Computed values

compound	system	method	remark	result
Cs adatom on a free-standing 1H-WS2 monolayer with a V_S2 column vacancy (top and bottom S of the same column missing)	-	HSE06+rVV10 on r²SCAN+rVV10 geometries	the same calculation in r2SCAN+rVV10 missed its lab check	E_sheet + E_free atom − E_sheet+atom at the most stable site 2.95 eV; saddle-point energy for permeation relative to the free atom 6.91 eV; lowest-energy-site energy with respect to an adatom on the pristine monolayer -1.31 eV; transition-state energy of through-layer migration, adatom on the pristine layer as reference 8.55 eV
a free-standing (011) film of 8 cation layers cut from polar orthorhombic (Pca21) Hf0.5Zr0.5O2	polar axis c, Hf and Zr in alternate planes, with 2 × (O replaced by 2 F) on each face per 37 Å² cell	PBEsol on r²SCAN+rVV10 geometries	not checked against measurements; includes the effect of the field from its faces' net charge	surface excess energy per unit area, averaged over the top and bottom surfaces and referenced to the crystal and free HF and H2O at 0 K -0.237 J/m2; E − E_ref (ref.: bulk monoclinic P21/c with isolated HF and H2O at 0 K) -14.1 meV per cation
Ti(C7H13BN)Cl3 as a crystalline solid	crystalline molecular solid of P21 symmetry, 2 formula units per primitive unit cell	r²SCAN+rVV10//rev-vdW-DF2	the same calculation in rev-vdW-DF2 missed its lab check on differences between like compounds; melting and decomposition are ignored	log10 of the 25 °C saturation vapor pressure in Pa -1.4; log10 of the 50 °C saturation vapor pressure in Pa -0.1; log10 of the 100 °C saturation vapor pressure in Pa 2.1; log10 of the 150 °C saturation vapor pressure in Pa 3.7; T_subl at p_sat = 1 Torr 375 K
α-cristobalite SiO2(101) with 4.9 single silanols per nm²	Hf atom (in C9H21HfO3; bonded to 3 O, and to 2 O of the surface) of the adsorbed product of the step O-H* + Hf(OiPr)4 → O-Hf(OiPr)3* + iPrOH, coverage 0.61 per nm²	r²SCAN+rVV10	the product may have lower forms	shortest Hf–O bond length 1.90 Å; longest Hf–O bond length 2.01 Å; d_min(Hf_ads–O_surf) 1.95 Å; d_max(Hf–O_surf) 2.40 Å; height relative to the topmost heavy atom of the surface before adsorption 1.2 Å
short-circuited ZrB2(0001)/ZrO2(001)/ZrB2(0001) capacitor with a polar Pca2_1 film and B-terminated electrodes	single-domain slab with 8 cation planes, ZrB2 in the AlB2 structure strained to fit it, atomically abrupt interfaces, polarization measured from the cubic fluorite structure	PBEsol with a finer k-mesh on r²SCAN+rVV10 geometries	the same calculation in r2SCAN+rVV10 missed its lab check; includes any change in the interface's bonding	electron barrier with polarization pointing away from the electrode minus that with it pointing toward the electrode -0.12 eV
paired Al_Zr and V_O at the 180° DW on (010) in o-ZrO2 (Pca2_1)	wall without tetragonal-mode reversal or polar-layer shift, moving with O kept inside its metal tetrahedron, one q = +1 complex per 54 Å² of wall, located at (0, 0, 0) and (-0.25, -0.25, 0.25) in the non-polar parent cell, 3-fold O site	r²SCAN on r²SCAN+rVV10 geometries	not checked against measurements; the wall slides freely from some places; uncorrected for its images' field, which can attract the wall	highest overall energy barrier for domain-wall motion past the defect in the easier direction 1.052 eV; overall energy barrier for the domain wall to pass the defect, harder direction 1.203 eV
NH3 adsorbed on Ru(0001) precovered with 5.9 NH per nm²	1.02 nm² cell	rev-vdW-DF2	-	net atoms-in-molecules (AIM) charge of the adsorbate 0.11 e; work-function difference between the surface with and without the adsorbate -0.47 eV; highest harmonic vibrational frequency of the adsorbate 3439 cm-1
interstitial H in a non-crystalline In-Ga-Zn mixed oxide (In:Ga:Zn = 2:3:1 by moles of metal)	174-atom supercell, sample 6	HSE06 + transition-state theory with r²SCAN prefactors	a learned potential made the glass; the activation energy is too high, to judge by measurements	log10 D (cm²/s) at 100 °C, EF at the CBM, with trapping in charge state -1 -20.1; log10 D (cm²/s) at 200 °C, EF at the CBM, with trapping in charge state -1 -16.4; log10 D (cm²/s) at 300 °C, EF at the CBM, with trapping in charge state -1 -14.0; log10 D (cm²/s) at 400 °C, EF at the CBM, with trapping in charge state -1 -12.2